DFT results

PBEsol ΔSCF on r2SCAN geometries gives an O atom (bonded to 2 Ti at 1.94 to 2.00 Å and 2 Hf at 2.54 to 2.56 Å; 1.9 Å into the amorphous HfO2 from the electrode's outer plane) in a stack of sandwich of non-crystalline HfO2 between TiN(001) slabs (oxygen content raised by 5.2 atoms per nm²) (remark: atoms' shifts narrowly missed their lab check; one small model of the interface; the stack has a lower, rebuilt form; the oxide's binding energies are probably too high) an O 1s core-electron binding energy (CEBE) from the Fermi level, with one-line calibration to experiment of 529.58 eV.